Simulation summary

With r2SCAN+DMFT at 600 K with a fixed double counting, paramagnetic, we obtain for Rh$_2$CoFe$_4$Mn (space group P4mm) (double counting: fixed, kelvin: 600) a DMFT gap in the paramagnetic phase of 0.0 eV, a largest long-lived local moment of the paramagnet along a single axis from dynamical mean-field theory of 3.58 μB and a maximum instantaneous local moment along a single axis (DMFT) of 3.75 μB.